First-principles data

With SevenNet-l3i5 (machine-learned potential), we obtain for C5 Nb2 Si3 (I4̄m2, tetragonal) (-2.4% biaxial strain in the (001) plane) an energy relative to the unstrained cell of 10.74 meV/atom and a mean in-plane stress, positive in tension of -5.887 GPa.
With r2SCAN, we obtain for In4NP2As (Pm) (-1% biaxial strain in the (100) plane) an energy relative to the unstrained cell of 2.459 meV/atom and a mean in-plane stress, positive in tension of -1.591 GPa.
Calculations on α-CO (-3.6% uniaxial strain along [001]) with r2SCAN+D3(BJ) (remark: doubtful: the cell may not be fully relaxed) yield an energy relative to the unstrained cell of 0.772 meV/atom.
With rev-vdW-DF2, we obtain for rhombohedral Sb2Te3 (R-3m) (+2.4% shear strain between [11-20] and [1-100]) an energy relative to the unstrained cell of 1.598 meV/atom and a shear stress of 0.655 GPa.
With MACE-MPA-0 (machine-learned potential), we obtain for Co5 Ni4 Rh1 (P3m1, trigonal) (-2.25% biaxial strain in the (0001) plane, other dimensions held) an energy relative to the unstrained cell of 19.80 meV/atom and a mean in-plane stress, positive in tension of -13.32 GPa.
Calculations on Al1 La1 Zn1 (P6₃mc, hexagonal) (+3.38% shear strain between [11-20] and [1-100]) with r2SCAN yield an energy relative to the unstrained cell of 3.829 meV/atom and a shear stress of 1.447 GPa.
Calculations on Au5 Hf1 Zn4 (P4/mmm, tetragonal) (-1% biaxial strain in the (001) plane) with MACE-MPA-0 (machine-learned potential) yield an energy relative to the unstrained cell of 0.691 meV/atom and a mean in-plane stress, positive in tension of -0.646 GPa.
Calculations on D024 TiPt3 (P63/mmc) (+2% biaxial strain in the (0001) plane) with PET-OMAD-S (machine-learned potential) yield an energy relative to the unstrained cell of 15.25 meV/atom and a mean in-plane stress, positive in tension of 7.856 GPa.
Calculations on As4 La1 Sc3 Se4 (Pm, monoclinic) (+2.25% biaxial strain in the (010) plane, other dimensions held) with N12 yield an energy relative to the unstrained cell of 9.818 meV/atom and a mean in-plane stress, positive in tension of 3.507 GPa.
Calculations on Cs4Tl4Te4SeS (P-1) (-1.5% biaxial strain in the (001) plane) with PET-OMat-S+D3(BJ) (machine-learned potential) yield an energy relative to the unstrained cell of 0.692 meV/atom and a mean in-plane stress, positive in tension of -0.170 GPa.
With SevenNet-l3i5 (machine-learned potential), we obtain for Fe2 Ni5 Pd2 (C2/m, monoclinic) (-1.5% biaxial strain in the (010) plane) an energy relative to the unstrained cell of 3.203 meV/atom and a mean in-plane stress, positive in tension of -2.873 GPa.
Calculations on ordered Sn₀.₂Ge₀.₈Se (C2/m, monoclinic) (+1% uniaxial strain along [100], other dimensions held) with r2SCAN yield an energy relative to the unstrained cell of 0.571 meV/atom and a uniaxial stress, positive in tension of 0.960 GPa.
With SevenNet-l3i5 (machine-learned potential), we obtain for Al2 Au5 Ca2 (P4/mmm, tetragonal) (-0.5% biaxial strain in the (100) plane) an energy relative to the unstrained cell of 0.180 meV/atom and a mean in-plane stress, positive in tension of -0.288 GPa.
Calculations on N5 Sc4 Zr1 (I4/m, tetragonal) (+1% biaxial strain in the (100) plane, other dimensions held) with PET-MAD-S 1.6 (machine-learned potential) yield an energy relative to the unstrained cell of 3.574 meV/atom and a mean in-plane stress, positive in tension of 4.920 GPa.
Calculations on Sc4Au3Cu (P4/mmm) (+0.75% biaxial strain in the (001) plane) with MACE-MPA-0 (machine-learned potential) yield an energy relative to the unstrained cell of 0.817 meV/atom and a mean in-plane stress, positive in tension of 0.916 GPa.
With PET-OMat-S+D3(BJ) (machine-learned potential), we obtain for GaAl4As2Sb3 (I-4m2) (-1.5% biaxial strain in the (001) plane, other dimensions held) an energy relative to the unstrained cell of 5.170 meV/atom and a mean in-plane stress, positive in tension of -2.148 GPa.